Calculated properties

Crystal & Symmetry & System & Functional & Remark & Result & measured \\
\hline
AlB3N4 & Imm2 & at 4.5 GPa & r2SCAN+D3(BJ) & - & calculated band gap 3.6 eV & - \\
β-WB & Cmcm & - & LAK & doubtful: it includes the strain energy of another functional's geometry & formation energy -0.3 eV per atom & WB (tetragonal, I41/amd): formation enthalpy -71.1 kJ/mol (298 K) \\
tetragonal NiW & #123 & - & GGA-PBE & - & elastic constant C13 200.7 GPa; elastic constant C33 344.5 GPa; elastic constant C44 157.2 GPa & - \\
orthorhombic Ta3As5 & #47 & - & r²SCAN & - & longest distance from Ta to its first shell of neighbours 2.872 Å & - \\
rhombohedral BiAsSeTe2 & #160 & in the BiSbSeTe2 lattice & LDA & doubtful: the gap is so narrow that the bands may be crossed or inverted & calculated smallest direct gap 0.140 eV & - \\
rhombohedral MgHgS2 & #160 & - & r2SCAN+rVV10 & - & calculated smallest direct gap 1.139 eV & - \\
monoclinic SiO2 & #15 & (001) plane strained biaxially by -0.75% & GGA-PBE & - & lattice constant a 8.885 Å; lattice constant b 4.962 Å; lattice constant c 8.984 Å; density 2.177 g/cm³; mean distance to the nearest neighbour 1.630 Å; shortest distance from O to its first shell of neighbours 1.625 Å & unstrained SiO2 (tridymite, orthorhombic): density 2.27 g/cm³ \\
PtPdSi2 & P21/m & - & PET-OMat-S (machine-learned potential) & without LO-TO splitting & highest zone-center phonon frequency 386 cm⁻¹ & - \\
rhombohedral MgScGaO4 & #160 & under uniaxial strain of -0.5% in the [0001] direction & MACE-MPA-0+D3(BJ) (machine-learned potential) & - & volume 11 Å³ per atom & - \\
tetragonal Li2ClF & #123 & under uniaxial strain of +1.5% in the [100] direction & PBE+D3(BJ) & doubtful; without LO-TO splitting & highest zone-center phonon frequency 535 cm⁻¹ & - \\
tetragonal LiPO2 & #99 & - & HSE06@PBE & - & calculated band gap 1.7 eV & - \\
wurtzite AlP & #186 & - & WC & - & lowest optical phonon at the zone centre (negative if imaginary) 98.35 cm⁻¹ & - \\
hexagonal MnFeSn & #194 & - & GGA-PBEsol & - & lattice constant a 4.323 Å; lattice constant c 5.258 Å; density 8.958 g/cm³; mean distance to the nearest neighbour 2.540 Å & - \\
trigonal NbWMo2S8 & #156 & under uniaxial strain of -0.75% in the [1-100] direction & PBE+D3(BJ) & - & lattice constant a 3.170 Å; lattice constant c 24.03 Å; density 5.729 g/cm³; mean distance to the nearest neighbour 2.411 Å; shortest distance from Nb to its first shell of neighbours 2.436 Å; longest distance from Nb to its first shell of neighbours 2.442 Å & - \\
rhombohedral InZnAlO4 & #160 & - & GGA-PBEsol & - & lowest optical phonon at the zone centre (negative if imaginary) 66.08 cm⁻¹ & - \\
tetragonal Ca2CrMoO8 & #119 & - & r²SCAN & doubtful & formation energy -2.6 eV per atom & - \\